Computed values

SnO2 (P42/mnm) with Ti on 6.25% of the Sn sites (1.7×10²¹ cm⁻³), periodic array of neutral dopants, at the undoped r2SCAN lattice, no spin-orbit coupling
functional: HSE06 on r²SCAN geometries
remark: not checked against measurements
conduction band velocity normalized to the undoped band's at the level one electron per dopant would reach (corrected for the dopant array's band folding): 0.90
conduction-band spectral weight after unfolding, at the energy one electron per impurity atom would reach: 69 %
contribution of titanium orbitals to the conduction band at the hypothetical Fermi surface for one electron per dopant: 17 %
contribution of the replaced host atom to the conduction band before doping, at the Fermi level for one electron per dopant: 3.3 %

reaction Ru(Me-amd)* + O* → Ru(CH3NC(CH3)NCH2)* + OH* on Ru(10-15), Me-amd: N,N'-dimethylacetamidinate
functional: optB88-vdW//rev-vdW-DF2
remark: the same calculation in rev-vdW-DF2 missed its lab check
E_act vs. separately adsorbed reactants: 1.63 eV